Computed values

We ran r2SCAN+rVV10 on SiHMe3 adsorbed on W(110), with half a layer of O in threefold hollows (2×1) (adsorbed as the whole molecule, 0.88 per square nanometre) and found that its deformation energy of the surface is 0.11 eV, its adsorbate contribution to the deformation energy is 0.13 eV, its interaction energy (E_int) of the distorted fragments, adsorbate and surface is -1.15 eV and its nonlocal vdW term of the adsorption energy is -0.46 eV. When interstitial H near the interface of amorphous HfO2 on amorphous SiO2 (3.8 Å into the amorphous HfO2 from interface 1, bonded to 1 O at charge +1, bonded to 3 Hf at charge -1) is calculated with DFT-r2SCAN (remark: one site in one model; the same calculation in HSE06 missed its lab check), the +1/-1 trap level above the valence band edge of amorphous HfO2 is 3.11 eV. When SiI2OH adsorbed on Si-terminated tetragonal MoSi2(112) is calculated with rev-vdW-DF2 (remark: some starts fell apart, so it may be short-lived), the nearest-neighbour Si_ads–Mo_surf distance is 2.46 Å, the shortest Si(adsorbate)–Si(surface) bond length is 2.78 Å, the nearest-neighbour I_ads–Si_surf distance is 2.69 Å, the d(O–H) in the adsorbate is 0.99 Å, the d(O–Si) in the adsorbate is 1.65 Å and the longest intra-adsorbate Si-I bond length is 2.77 Å. When cerium-doped ZrO2 in the polar Pca2_1 phase, Ce on 6.25% of cation sites ((001) thin film under -1% epitaxial strain, equal biaxial, one Zr30Ce2O64 SQS supercell, single-domain, Cartesian 1 along the longest lattice vector of the polar cell, 3 along +P with fluorite as the zero of polarization) is calculated with r2SCAN+rVV10 (remark: not checked against measurements), the stiffness tensor element c44 is 87 GPa, the stiffness tensor element c55 is 90 GPa and the stiffness tensor element c66 is 129 GPa. We ran optB88-vdW//r2SCAN+rVV10 on Mo(CO)6 adsorbed on a full inhibitor layer of trichloro(propyl)silane (bound by Si(nPr)Cl3 + H* → SiC3H7Cl2* + HCl; 2.7 per nm²), less one molecule per cell, on amorphous Al2O3 with 7.2×10¹⁴ OH/cm² (1.11 nm² supercell) (remark: not checked against measurements; one patch of a glass that a learned potential made; the slab has a lower form) and found that its energy of molecular adsorption, with negative values meaning bound is -1.04 eV. We ran PBEsol (partly with r2SCAN force constants) + T-matrix and Boltzmann transport on P on O's site in beta-Ga2O3 (C2/m) (threefold (two tetrahedral Ga neighbors) O site, charge -1, P relaxed off the site, no free-carrier scattering, 1e20 defects/cm³) (remark: the same calculation in r2SCAN missed its lab check on dopants that give free carriers; the defect's scattering is probably a little low; the longest shear waves are probably too slow) and found that its mean phonon-defect scattering rate at 1 THz (force-constant perturbation only) is 1.4 ns⁻¹. When the reaction CoCp(CO)2* → CoCp(CO)* + CO* on Al/Co-terminated CoAl(110) is calculated with rev-vdW-DF2 (remark: the program warned about an electronic state; it probably has a faster way to split), the length of the breaking Co-C bond in the transition state is 2.32 Å, the ν_imag of the transition state (magnitude, slab frozen) is 56 cm-1, the Bader charge on the adsorbate in the transition state (net) is -1.21 e and the ZPE(TS) − ZPE(reactant state) is 0.00 eV. We ran ωB97M-V//ωB97X-D3(BJ) on the gas-phase dissociation Ga(OiPr)2 → Ga(OiPr) + OiPr (remark: not checked against measurements) and found that its bond strength (BDE, 0 K) is 1.51 eV. When anatase (TiO2)_8 containing 4 substitutional Sn at Ti positions (stress-free P2221 structure, one SQS configuration, indexed on the ideal anatase cell with a ≤ b) is calculated with DFT (LDA) (remark: not checked against measurements), the cell parameter a is 3.836 Å, the b-axis lattice constant is 3.836 Å, the lattice parameter c is 10.021 Å and the V/f.u. is 36.86 Å³. We ran PBEsol ΔSCF on r2SCAN geometries on an Al atom (bonded to 3 O at 1.74 to 1.83 Å and 1 Pt at 2.46 Å; 2.3 Å into the amorphous Al2O3 from the electrode's outer plane) in a stack of amorphous Al2O3 between Pt(111) electrodes (remark: atoms' shifts narrowly missed their lab check; one small model of the interface; the oxide's binding energies are probably too high) and found that its BE(Al 2p) from the Fermi level after calibration against a single measured line is 73.54 eV. When Y-doped tetragonal (P42/nmc) Hf0.5Zr0.5O2 with Y on 12.5% of cation sites and compensating vacancies on 3.12% of O sites (epitaxial constraint: polar phase (001), biaxial strain +2%, orientation of lowest energy for this phase, 1 SQS, Hf14Zr14Y4O62) is calculated with DFT-r2SCAN (remark: not checked against measurements; the tetragonal cell is distorted, and is tetragonal only on average), the direction-averaged optical permittivity is 4.66. We ran DFT-HSE06 on Cu on the Zn site adjacent to N on the O site (CuZn–NO) in wurtzite ZnO (charge +2, spin 1, about Cs symmetry, nucleus: Zn with 3 O at 1.95 Å and 1 N at 2.13 Å, 2.13 Å from the atom with the most spin) and found that its zinc-67 nuclear quadrupole coupling constant (NQCC) is 32.9 MHz, its quadrupolar asymmetry parameter ηQ is 0.13, its net spin within the atom's Voronoi cell is 0.020 electrons, its atomic s spin population ρs (PAW sphere) is 0.002 electrons, its p contribution to the site's PAW-sphere spin magnetisation is 0.005 electrons and its atomic d spin population ρd (PAW sphere) is 0.010 electrons. We ran CCSD(T)//PBE0-D3(BJ) on the gas-phase reaction WOBr4 + SiH4 → W(O)HBr3 + SiH3Br (remark: not checked against measurements) and found that its apparent enthalpy barrier of the single step at 298 K, relative to infinitely separated reactants is 70.7 kJ/mol. We ran B2GP-PLYP-D3(BJ)//ωB97X-D3(BJ) on the gas-phase dissociative electron attachment e⁻ + AlOCl2 → AlOCl⁻ + Cl (remark: not checked against measurements) and found that its thermodynamic threshold (T = 0 K) is 1.48 eV. We ran r2SCAN-D4//ωB97X-D3(BJ) on gaseous WI3 (name: tungsten triiodide) (remark: not checked against measurements) and found that its vertical IP is 7.46 eV and its EA_adiab is 2.26 eV. When La-Ta co-doped m-ZrO2 (P21/c), 6.25 cat% La and 6.25 cat% Ta (σ = 0, single SQS configuration, Zr28La2Ta2O64) is calculated with DFT-HSE06, the mean static relative permittivity at constant strain is 21.0, the lowest principal low-frequency permittivity at constant strain, electronic plus ionic is 17.3, the intermediate principal value of the clamped static dielectric tensor is 21.8 and the largest eigenvalue of the static dielectric tensor at fixed strain is 23.9. We ran r2SCAN+rVV10 on antipolar orthorhombic (Pbca) ZrO2 with La on 12.5% of the cation sites and compensating vacancies on 3.12% of the O sites, with the dopants filling adjacent cation planes in turn, normal to the polar phase's c axis (relaxed lattice, Zr28La4O62 simulation cell) (remark: the antipolar phase is strongly distorted) and found that its average Bader charge of La is 2.15 e, its average Bader charge of Zr is 2.68 e and its average Bader charge of O is -1.35 e. We ran harmonic transition-state theory on RPBE//rev-vdW-DF2 on CH2CCH* → CH2* + CHC* over the Si-terminated (011) facet of RhSi (MnP-type structure, b < a < c) and found that its 200 °C forward rate constant, log10(k/s⁻¹) is -2.0, its 300 °C forward rate constant, log10(k/s⁻¹) is 0.7, its 400 °C forward rate constant, log10(k/s⁻¹) is 2.6 and its log10 of the reverse reaction rate per site in s⁻¹ at unit coverages and 300 °C is 5.7. We ran CCSD(T)//ωB97X-D3(BJ) on gaseous SiFCl2Br (name: bromodichlorofluorosilane) (remark: not checked against measurements) and found that its EA_adiab is 0.72 eV and its E(neutral) − E(anion) at the anion's equilibrium geometry is 2.74 eV. We ran r2SCAN+rVV10 on the reaction GeH4(g) → GeH3* + H* (dissociative adsorption) at two neighbouring rebonded atoms at a step's foot (bare Si and bare Si) on clean Si(001)-(2×1) with rebonded SB steps (4.73 nm² surface cell) (remark: the steps were kept buckled, though a level form with spins is lower in some methods) and found that its ZPE(TS) − ZPE(separated reactants) is -0.02 eV. When gaseous EtCpH⁺ (doublet, cation of: 1-ethylcyclopentadiene) is calculated with ωB97X-D3(BJ), the ZPVE is 4.074 eV. We ran PBEsol ΔSCF on r2SCAN+rVV10 geometries on a Cl atom (in Cl3Hf; bonded to Hf; one of 3 alike) of the adsorbed product of the step O-H* + HfCl4 → O-HfCl3* + HCl on silylated SiO2 (α-cristobalite, (101) face) with 2.4 –OSi(CH₃)₃ and 2.4 residual OH per nm² (surface concentration Γ = 0.61 nm⁻²) (remark: its lab check passed, but had no case like this; one of several forms of this termination; the product may have lower forms) and found that its Cl 2p3/2 core-electron binding energy (CEBE) from the adsorbate-free substrate's vacuum level on a scale anchored to one measured line is 204.49 eV. We ran DFT-HSE06 on C on the In site (CIn) in zincblende InP (neutral charge state, spin S = 1/2, off-site relaxation of carbon) and found that its on-site force constant of C along the softest direction is 3.8 eV/Å², its intermediate principal value of the onsite force-constant tensor Φii of the carbon atom is 18.5 eV/Å² and its on-site force constant of C along the stiffest direction is 18.5 eV/Å². When As on the Ga site (AsGa) in ZnInGaO4 (R3m) (ordered supercell, charge state 0, isotropic average) is calculated with HSE06 (partly with r2SCAN force constants) + T-matrix and Boltzmann transport (remark: the same calculation in r2SCAN missed its lab check; the real, disordered material conducts heat much less well), the phononic thermal conductivity at 300 K with 1 × 10¹⁷ defects per cubic centimeter is 25.4 W/m-K, the κ_lat(300 K) at a defect concentration of 1×10¹⁸ cm⁻³ is 25.1 W/m-K, the phonon thermal conductivity at 300 K and a defect density of 1 × 10¹⁹ cm⁻³ is 23.4 W/m-K, the κL at 300 K with 1 × 10²⁰ defects/cm³ is 17.3 W/m-K and the lattice part of the thermal conductivity at 300 K with 1 × 10²¹ defects per cm³ is 8.89 W/m-K.